Computed values

an individual Cu ad-atom on Cu(111) whose topmost layer has one in four atoms replaced by Ag was studied in DFT-PBEsol (remark: not checked against measurements; the added element's arrangement is assumed), where its hopping barrier along the easiest diffusion direction equals 0.455 eV and its surface exchange barrier equals 1.084 eV.
Within DFT-PBEsol, a single copper adatom on Ru(0001) whose surface layer is a quarter Ir (remark: not checked against measurements; the added element's arrangement is assumed) is found to have a hopping barrier along the easiest diffusion direction of 0.160 eV.
Within DFT-PBEsol, a single copper adatom on W(110) whose surface layer is a quarter Ni (remark: not checked against measurements; the added element's arrangement is assumed) is found to have a hopping barrier along the easiest diffusion direction of 0.548 eV.
Within DFT-PBEsol, a C monomer on Mo(110) (remark: the same calculation in r2SCAN+rVV10 missed its lab check on barriers) is found to have a hopping barrier along the easiest diffusion direction of 1.189 eV.